DFT results

formula & symmetry & system & theory & remark & result & experiment \\
\hline
LiYF4 & R-3m & - & HSE06@PBE & - & theoretical Eg 8.89 eV & LiYF4 (scheelite, I41/a): band gap = 10.0 eV \\
cubic TiH₂ & - & -2.4% uniaxial strain along [111] & LDA & without LO-TO splitting & highest Γ-point phonon frequency 1397 cm^-1 & - \\